DFT results

When BaSrNiWO6 (space group F-43m) is calculated with PET-OMat-S (machine-learned potential), the maximum zone-centre phonon frequency ω_max of the modelled cell is 806.4 cm^-1.
When CaRuO₃ (space group I4/mcm) is calculated with MACE-MPA-0 (machine-learned potential), the maximum zone-centre phonon frequency ω_max of the modelled cell is 660.7 cm^-1.
When ordered Sb₂Se₁.₅S₁.₅ (space group P2/m) is calculated with r2SCAN+rVV10, the maximum zone-centre phonon frequency ω_max of the modelled cell is 266.6 cm^-1.
When Sn3Ge3N8 (space group Pm) is calculated with PET-OMAD-S (machine-learned potential), the maximum zone-centre phonon frequency ω_max of the modelled cell is 845.4 cm^-1.
When normal spinel Mg₂SnO₄ is calculated with PBE, the maximum zone-centre phonon frequency ω_max of the modelled cell is 678.0 cm^-1.
When ordered Al₀.₅Ga₀.₅P (space group P4̄m2) is calculated with PET-MAD-S 1.6 (machine-learned potential), the maximum zone-centre phonon frequency ω_max of the modelled cell is 429.6 cm^-1 and the mixing enthalpy with respect to F4̄3m AlP and F4̄3m GaP is 1.308 meV atom⁻¹.
We ran r2SCAN+D4 on rocksalt NaF (space group Fm3̄m) and found that its maximum zone-centre phonon frequency ω_max of the modelled cell is 300.8 cm^-1.
We ran PBEsol on ScInF₆ (space group R3̄) and found that its maximum zone-centre phonon frequency ω_max of the modelled cell is 619.0 cm^-1 and its mixing enthalpy with respect to R3̄c InF₃ and R3̄c ScF₃ is 1.471 meV atom⁻¹.
We ran PBE on ordered Mo₀.₅W₀.₅O₃ (space group P4mm) and found that its maximum zone-centre phonon frequency ω_max of the modelled cell is 985.2 cm^-1.
When ilmenite-type MgGeO₃ is calculated with PBEsol, the maximum zone-centre phonon frequency ω_max of the modelled cell is 686.4 cm^-1.
When ordered CdSe₀.₂₅S₀.₇₅ (space group P4̄3m) is calculated with Stillinger-Weber (force field), the maximum zone-centre phonon frequency ω_max of the modelled cell is 372.9 cm^-1 and the mixing enthalpy with respect to F4̄3m CdSe and F4̄3m CdS is 4.061 meV atom⁻¹.
When 3C-GaP is calculated with AM05, the maximum zone-centre phonon frequency ω_max of the modelled cell is 359.0 cm^-1.
When zincblende Si₀.₅Ge₀.₅ is calculated with r2SCAN, the maximum zone-centre phonon frequency ω_max of the modelled cell is 417.7 cm^-1 and the mixing energy relative to Ge and Si in the Fd3̄m structure is 22.36 meV atom⁻¹.
We ran SevenNet-l3i5 (machine-learned potential) on Cs₃BiSbBr₉ (space group P3m1) and found that its maximum zone-centre phonon frequency ω_max of the modelled cell is 190.2 cm^-1 and its mixing enthalpy with respect to P3̄m1 Cs₃Sb₂Br₉ and P3̄m1 Cs₃Bi₂Br₉ is -0.138 meV atom⁻¹.
We ran PBEsol on ScAl₂GaO₆ (space group Cm) and found that its maximum zone-centre phonon frequency ω_max of the modelled cell is 789.6 cm^-1.
When CaMgF₄ (space group P4/mmm) is calculated with PBE, the maximum zone-centre phonon frequency ω_max of the modelled cell is 435.6 cm^-1.